{"formula": "a-InGaZnO₄ at a low density of 4.75 g/cm³", "case": "O atom (bonded to 2 In and 2 Zn; 3.35 Å from the defect) at interstitial H (charge -1; as a hydroxyl; nearest metals In at 2.5 Å, Zn at 2.5 Å, In at 2.8 Å, Ga at 2.9 Å and In at 3.0 Å)", "xc": "LAK on r2SCAN geometries", "remark": "such values missed their lab check; a learned potential made the glass; metals trap two of the electrons, and in HSE06 such forms are almost never as stable as charge +1", "C_Q(¹⁷O) [MHz]": -1.67}